Calculated properties

At the EAM (force field) level, Co1 Cu1 Ni1 in P4mm, no. 99 shows a shear modulus (VRH average) of 70.48 GPa, a modulus of elasticity (Hill average) of 184.0 GPa, a C11 of 281.6 GPa, a C12 of 66.02 GPa, a C13 of 130.3 GPa and a C33 of 203.8 GPa.

At the MACE-MPA-0 (machine-learned potential) level, Ag1 Cl3 Na2 in Fmmm, no. 69 shows a shear modulus (VRH average) of 11.84 GPa, a modulus of elasticity (Hill average) of 30.85 GPa, a Poisson's ratio (Hill) of 0.303, a speed of sound (longitudinal, polycrystalline) of 3.646 km/s, a transverse sound velocity v_t of the polycrystalline aggregate of 1.937 km/s and a Debye temperature (elastic) of 227.2 K.

According to PET-OMat-S+D3(BJ) (machine-learned potential), Rb2 Se5 in C2/m, no. 12 has a shear modulus (VRH average) of 10.57 GPa, a modulus of elasticity (Hill average) of 26.98 GPa, a Poisson's ratio (Hill) of 0.276, a speed of sound (longitudinal, polycrystalline) of 2.756 km/s, a transverse sound velocity v_t of the polycrystalline aggregate of 1.534 km/s and a Debye temperature (elastic) of 163.9 K.

According to PET-OMat-S (machine-learned potential), Fe6NiPtB8 in C2 has a shear modulus (VRH average) of 119.2 GPa, a modulus of elasticity (Hill average) of 308.1 GPa, a highest phonon frequency at q = 0 for the cell used in the calculation of 732.8 cm⁻¹, an energy relative to the composition-weighted average of Fe3NiB4 and Fe3PtB4 in their Imm2 forms of 5.660 meV atom⁻¹, a Poisson's ratio (Hill) of 0.292 and a speed of sound (longitudinal, polycrystalline) of 6.965 km/s.

According to PET-OMat-S (machine-learned potential), Ni1 Ru2 in Cmcm, no. 63 has a shear modulus (VRH average) of 111.8 GPa, a modulus of elasticity (Hill average) of 294.3 GPa, a Poisson's ratio (Hill) of 0.317, a speed of sound (longitudinal, polycrystalline) of 6.074 km/s, a transverse sound velocity v_t of the polycrystalline aggregate of 3.148 km/s and a Debye temperature (elastic) of 448.5 K.

According to EAM (force field), Co2 Ni4 Pd1 in R3m, no. 160 has a shear modulus (VRH average) of 64.78 GPa, a modulus of elasticity (Hill average) of 172.4 GPa, a C11 of 281.0 GPa, a C12 of 126.9 GPa, a C13 of 104.2 GPa and a C33 of 293.2 GPa.

According to SevenNet-l3i5 (machine-learned potential), BaSrBi2NiTe2O12 in R3 has a shear modulus (VRH average) of 42.49 GPa, a modulus of elasticity (Hill average) of 107.7 GPa, a highest phonon frequency at q = 0 for the cell used in the calculation of 665.5 cm⁻¹, an energy relative to the composition-weighted average of Ba2Bi2NiTe2O12 and Sr2Bi2NiTe2O12 in their R-3 forms of 3.928 meV atom⁻¹, a Poisson's ratio (Hill) of 0.268 and a speed of sound (longitudinal, polycrystalline) of 4.280 km/s.

At the PET-OMAD-S (machine-learned potential) level, Ge4 Ir1 Pt1 in I41/amd, no. 141 shows a shear modulus (VRH average) of 18.88 GPa, a modulus of elasticity (Hill average) of 54.01 GPa, a C11 of 155.4 GPa, a C12 of 116.1 GPa, a C13 of 115.4 GPa and a C33 of 156.5 GPa.

According to PET-MAD-S 1.6 (machine-learned potential), Al1 Ga2 N4 Y1 in Pmm2, no. 25 has a shear modulus (VRH average) of 74.92 GPa, a modulus of elasticity (Hill average) of 195.2 GPa and a Poisson's ratio (Hill) of 0.303.

At the DFT-PBEsol level, Hf3N4 in Pnma shows a shear modulus (VRH average) of 106.5 GPa, a modulus of elasticity (Hill average) of 275.3 GPa, a Poisson's ratio (Hill) of 0.292, a speed of sound (longitudinal, polycrystalline) of 5.542 km/s, a transverse sound velocity v_t of the polycrystalline aggregate of 3.004 km/s and a Debye temperature (elastic) of 437.3 K.

At the PET-OMAD-S (machine-learned potential) level, Be1 Pb1 Sb2 in I-42d, no. 122 shows a shear modulus (VRH average) of 21.04 GPa, a modulus of elasticity (Hill average) of 54.85 GPa, a C11 of 64.45 GPa, a C12 of 38.40 GPa, a C13 of 36.71 GPa and a C33 of 65.51 GPa.

At the SevenNet-l3i5+D3(BJ) (machine-learned potential) level, Cs1 Mo3 Te3 in P63/m, no. 176 shows a shear modulus (VRH average) of 12.87 GPa, a modulus of elasticity (Hill average) of 33.28 GPa, a C11 of 28.43 GPa, a C12 of 15.55 GPa, a C13 of 16.00 GPa and a C33 of 134.2 GPa.

At the MACE-MPA-0 (machine-learned potential) level, Li2RuSnO6 in Pnn2 shows a shear modulus (VRH average) of 41.74 GPa, a modulus of elasticity (Hill average) of 108.1 GPa, a Poisson's ratio (Hill) of 0.295, a speed of sound (longitudinal, polycrystalline) of 5.433 km/s, a transverse sound velocity v_t of the polycrystalline aggregate of 2.932 km/s and a Debye temperature (elastic) of 434.5 K.

According to MACE-MPA-0 (machine-learned potential), HfZrMo in I4mm has a shear modulus (VRH average) of 31.04 GPa, a modulus of elasticity (Hill average) of 85.52 GPa, a C11 of 185.9 GPa, a C12 of 91.31 GPa, a C13 of 86.53 GPa and a C33 of 153.8 GPa.

According to MACE-MPA-0 (machine-learned potential), In3 Sc2 Zn3 in Pmmm, no. 47 has a shear modulus (VRH average) of 36.66 GPa, a modulus of elasticity (Hill average) of 92.62 GPa and a Poisson's ratio (Hill) of 0.263.

At the DFT-r2SCAN level, Ag2 Cs3 K1 Sb2 in Pm, no. 6 shows a shear modulus (VRH average) of 6.19 GPa, a modulus of elasticity (Hill average) of 16.45 GPa, a Poisson's ratio (Hill) of 0.328, a speed of sound (longitudinal, polycrystalline) of 2.298 km/s, a transverse sound velocity v_t of the polycrystalline aggregate of 1.162 km/s and a Debye temperature (elastic) of 112.8 K.

According to PET-OMAD-S (machine-learned potential), Pt7Ag5 in P2/m has a shear modulus (VRH average) of 53.23 GPa, a modulus of elasticity (Hill average) of 146.1 GPa, a Poisson's ratio (Hill) of 0.373, a speed of sound (longitudinal, polycrystalline) of 3.932 km/s, a transverse sound velocity v_t of the polycrystalline aggregate of 1.772 km/s and a Debye temperature (elastic) of 238.3 K.

At the MACE-MPA-0+D3(BJ) (machine-learned potential) level, Cl4 Cu2 K1 Li1 in I222, no. 23 shows a shear modulus (VRH average) of 8.88 GPa, a modulus of elasticity (Hill average) of 22.52 GPa, a Poisson's ratio (Hill) of 0.269, a speed of sound (longitudinal, polycrystalline) of 3.150 km/s, a transverse sound velocity v_t of the polycrystalline aggregate of 1.772 km/s and a Debye temperature (elastic) of 206.0 K.

At the MACE-MPA-0 (machine-learned potential) level, Ta2IrRu5Si4 in I4/mmm shows a shear modulus (VRH average) of 95.57 GPa, a modulus of elasticity (Hill average) of 257.9 GPa, a highest phonon frequency at q = 0 for the cell used in the calculation of 394.9 cm⁻¹, an energy relative to the composition-weighted average of TaRu3Si2 and TaIr3Si2 in their P4/mmm forms of 5.151 meV atom⁻¹, a Poisson's ratio (Hill) of 0.349 and a speed of sound (longitudinal, polycrystalline) of 5.926 km/s.

At the MACE-MPA-0 (machine-learned potential) level, Mn2ReCdGe2 in Cccm shows a shear modulus (VRH average) of 55.53 GPa, a modulus of elasticity (Hill average) of 139.9 GPa, a highest phonon frequency at q = 0 for the cell used in the calculation of 227.2 cm⁻¹, an energy relative to the composition-weighted average of Mn3CdGe2 and Re3CdGe2 in their P6/mmm forms of -28.25 meV atom⁻¹, a Poisson's ratio (Hill) of 0.260 and a speed of sound (longitudinal, polycrystalline) of 4.402 km/s.

According to DFT-PBEsol, NaLiMgCoF6 in R3 has a shear modulus (VRH average) of 33.73 GPa, a modulus of elasticity (Hill average) of 88.07 GPa, a C11 of 120.4 GPa, a C12 of 53.13 GPa, a C13 of 54.13 GPa and a C33 of 115.2 GPa.

At the PET-OMat-S (machine-learned potential) level, Fe3Pb2Ge in P-6m2 shows a shear modulus (VRH average) of 36.31 GPa, a modulus of elasticity (Hill average) of 92.65 GPa, a highest phonon frequency at q = 0 for the cell used in the calculation of 230.7 cm⁻¹, an energy relative to the composition-weighted average of FeGe and FePb in their P6/mmm forms of 28.87 meV atom⁻¹, a Poisson's ratio (Hill) of 0.276 and a speed of sound (longitudinal, polycrystalline) of 3.423 km/s.

At the PET-OMAD-S (machine-learned potential) level, As3 La1 Sb3 Y5 in Cm, no. 8 shows a shear modulus (VRH average) of 36.39 GPa, a modulus of elasticity (Hill average) of 92.06 GPa, a highest phonon frequency at q = 0 for the cell used in the calculation of 190.7 cm⁻¹, an energy relative to the composition-weighted average of LaY5Sb6 and LaY5As6 in their C2/m forms of 21.11 meV atom⁻¹, a Poisson's ratio (Hill) of 0.265 and a speed of sound (longitudinal, polycrystalline) of 4.351 km/s.

At the PET-OMat-S (machine-learned potential) level, Mn1 Pd4 Ti3 in P4/mmm, no. 123 shows a shear modulus (VRH average) of 36.05 GPa, a modulus of elasticity (Hill average) of 100.4 GPa, a C11 of 184.2 GPa, a C12 of 144.7 GPa, a C13 of 138.9 GPa and a C33 of 190.2 GPa.